First-principles data

Formula; Symmetry; Functional; Shear elastic modulus [GPa]; Elastic modulus (E) [GPa]; Poisson's ratio; Mass density [g/cm^3]; Bulk modulus B [GPa]; A^U
Ta5FeRu6; Immm; DFT-r2SCAN; 97.9; 261; 0.33; 14.1; 259; 0.17